Simulation summary

Q: What does SevenNet-l3i5 (machine-learned potential) give for GaIn4SbAs4 [#107]?
A: The atomic volume is 25 A^3/atom.

Q: What does DFT (PBE) give for AlInO3 [#155] (R32 atomic arrangement with 12% mixed pairs)?
A: The total energy with respect to the R32 configuration with 75% unlike-atom pairs is 8.060 meV per atom.

Q: What does r2SCAN meta-GGA give for PdCoSi2 [#4] (+3% (100) biaxial strain, out-of-plane dimension fixed)?
A: The average DOS within approximately ±0.2 eV of the Fermi level is 0.435 states/eV per atom, the strain energy is 27.28 meV per atom and the half-trace of the in-plane stress tensor (compression negative) is 10.88 GPa.

Q: What does optB86b-vdW give for hcp palladium (remark: without LO-TO splitting)?
A: The highest optical phonon frequency at Γ is 219 cm^-1.

Task: estimate the DFT (PBEsol) result for Hf2InKSe6 [#38] (at a pressure of 2 GPa) (remark: doubtful: the cell's symmetry or starting geometry may have kept it from a lower structure).
Answer: unit cell dimension a 9.989 Å, b-axis length 7.439 Å, unit-cell edge length c 7.260 Å, mass per unit volume 6.062 g/cm³, nearest-neighbor distance averaged over all atoms 2.671 Å and shortest In nearest-neighbour distance 2.743 Å

Q: What does HSEsol give for VCrO3 [#161]?
A: The largest atomic spin magnetic moment is 2.394 Bohr magnetons.

Q: What does DFT (PBEsol) give for a free-standing 2D crystal of BiSbSe3?
A: The calculated minimum direct band gap is 1.020 eV.

Q: What does DFT (PBEsol) give for Fe2CoPd [P4/mmm] (on the lattice of Fe2CoNi) (remark: doubtful)?
A: The average DOS within approximately ±0.2 eV of the Fermi level is 1.122 states/eV per atom and the spin polarization ratio near the Fermi energy is -7.56 %.

Q: What does rev-vdW-DF2 give for CoNi3Si8 [Imma] (remark: doubtful: it includes the strain energy of another functional's geometry)?
A: The energy difference ΔE with respect to the P4/mmm ordered configuration is -2.076 meV per atom.

Q: What does PET-OMAD-S (machine-learned potential) give for Mo2Nb [#164] (+3.6% (0001) biaxial strain, out-of-plane dimension fixed)?
A: The lowest ω_opt(Γ) (< 0 if imaginary) is 169.1 cm^-1.

Q: What does DFT (PBE) give for Zr2CaSrO6 [#44] (at a pressure of 10 GPa)?
A: The atomic volume is 13 A^3/atom.

Q: What does RPBE give for Ga2InN3 [#21] (remark: doubtful: it includes the strain energy of another functional's geometry)?
A: The ΔH_f is -0.2 eV per atom.

Task: estimate the PET-OMat-S (machine-learned potential) result for IrCo2NiPt4 [P4/mmm].
Answer: atomic volume 14 A^3/atom

Q: What does DFT (PBE) give for FeDyAs3 [#12]?
A: The ΔH_f is -0.5 eV per atom.

Q: What does DFT-LDA give for CdCl2-type manganese chloride (remark: not the ground state)?
A: The atomic volume is 20 A^3/atom.

Q: What does r²SCAN+rVV10 give for a sheet of Sn2Ge2SeTe3 (remark: doubtful)?
A: The valence band maximum below the vacuum level is 4.0 eV.

Task: estimate the PET-OMAD-S (machine-learned potential) result for GaInBAs3 [#156].
Answer: C44 30.18 GPa

Task: estimate the r2SCAN meta-GGA result for PdAu4Cu3Sn4 [C2/m] (at 1.5 GPa).
Answer: calculated E_g 0.0 eV

Task: estimate the PBE+U result for Nb2SnNiO8 [#12] (ε_biax = -0.5% in the (001) plane).
Answer: magnetic moment 0.2 μB per atom

Q: What does DFT (PBEsol) give for HfTa2Mo3C6 [Pm]?
A: The unit cell dimension a is 5.409 Å, the b-axis length is 3.118 Å, the unit-cell edge length c is 7.650 Å, the mass per unit volume is 11.59 g/cm³, the nearest-neighbor distance averaged over all atoms is 2.168 Å and the angle β between the conventional lattice vectors a and c is 90.43 °.

Q: What does r2SCAN meta-GGA give for SnTi3Y4O14 [#166] (strained +3% in shear between [1-100] and [11-20]) (remark: doubtful)?
A: The hole effective mass m_h* harmonically averaged over directions is 0.836 mₑ.

Task: estimate the PBEsol+D3 result for Ga3P2As [#156].
Answer: hole effective mass m_h* harmonically averaged over directions 0.164 mₑ, Voigt–Reuss–Hill shear modulus 47.24 GPa, polycrystalline Young's modulus (Hill) 119.4 GPa, C11 156.2 GPa and C12 53.25 GPa

Q: What does DFT (PBE) give for iron distannide [#123]?
A: The ΔH_f is 0.1 eV per atom.

Q: What does DFT-LDA give for HgSnS2 [#99] (remark: doubtful)?
A: The average DOS within approximately ±0.2 eV of the Fermi level is 0.213 states/eV per atom.